Compound & System & Theory & Remark & Enthalpy change from the free reactants at 298 K [kJ/mol] \\
\hline
pre-reactive complex in the gas-phase insertion reaction of ReCl$_5$ with SiF$_2$ to give Re(SiClF$_2$)Cl$_4$ & on the triplet surface & r²SCAN-D4//ωB97X-D3(BJ) & not checked against measurements; strong spin-orbit coupling is left out & -23.6 \\
the reactant complex of the gas-phase ligand exchange ReF6 + AlH(CH3)2 → ReHF5 + Al(CH3)2F & doublet & ωB97M-V//ωB97X-D3(BJ) & not checked against measurements; strong spin-orbit coupling is left out & -20.7 \\
product complex of the gas-phase ligand exchange Sb(N(CH3)2)3 + Si2H6 → SbH(N(CH3)2)2 + CH3N(CH3)SiH2SiH3 & spin singlet & PW6B95-D3(BJ)//ωB97X-D3(BJ) & not checked against measurements & -57.1 \\
reactant complex of the gas-phase ligand exchange Ru(MeCp)2 + AlCl3 → Ru(MeCp)Cl + Al(MeCp)Cl2 & spin singlet & r²SCAN-D4//ωB97X-D3(BJ) & not checked against measurements & -71.0 \\
pre-reaction complex of the gas-phase protolysis Ga(CH$_3$O)F$_2$ + CH$_3$OH → Ga(CH$_3$O)$_2$F + HF & spin singlet & ωB97M-V//ωB97X-D3(BJ) & not checked against measurements & -103.8 \\
the reactant complex of the gas-phase abstraction Rh(EtCp)(cod) + H → Rh(cyclo[C(CHCH3)CHCHCHCH])(cod) + H2 & doublet; cod: 1,5-cyclooctadiene & r²SCAN-D4//ωB97X-D3(BJ) & not checked against measurements & -79.0 \\
product complex (PC) for the ligand exchange RuH(O)F$_3$(g) + SiH$_4$(g) → RuH$_2$(O)F$_2$(g) + SiH$_3$F(g) & spin singlet & PBE0-D3(BJ)//ωB97X-D3(BJ) & not checked against measurements; a species has a lower, rearranged form & -170.3 \\
product complex formed when Ti(CH$_3$CH(CH$_3$)O)4 is protonolyzed by HCl in the gas phase to Ti(CH$_3$CH(CH$_3$)O)3Cl and CH$_3$CH(CH$_3$)OH & spin singlet & PBE0-D3(BJ)//ωB97X-D3(BJ) & not checked against measurements & -74.4 \\
product complex (PC) for the ligand exchange Ta(CH$_3$O)$_2$(CH$_3$)$_3$(g) + Al(CH$_3$)$_3$(g) → Ta(CH$_3$O)(CH$_3$)$_4$(g) + Al(CH$_3$O)(CH$_3$)$_2$(g) & spin singlet & PW6B95-D3(BJ)//ωB97X-D3(BJ) & not checked against measurements & -97.8 \\
reactant complex of the gas-phase protolysis Cu(P(CH3)3)(acac) + HCl → Cu(P(CH3)3)Cl + Hacac & singlet; Hacac: acetylacetone (enol), acac: acetylacetonate & PBE0-D3(BJ)//ωB97X-D3(BJ) & not checked against measurements & -67.1 \\
intermediate in the gas-phase formation of CoHCl and Al(CH$_3$)$_2$Cl from CoCl$_2$ and AlH(CH$_3$)$_2$ via ligand exchange & quartet, with both the old and the new bonds & PW6B95-D3(BJ)//ωB97X-D3(BJ) & not checked against measurements & -155.9 \\
intermediate in the gas-phase formation of Ta(CH$_3$)$_2$F$_3$ and Al(CH$_3$)$_2$F from Ta(CH$_3$)F$_4$ and Al(CH$_3$)$_3$ via ligand exchange & S = 0, new bonds formed and old bonds not yet broken & r²SCAN-D4//ωB97X-D3(BJ) & not checked against measurements & -87.9 \\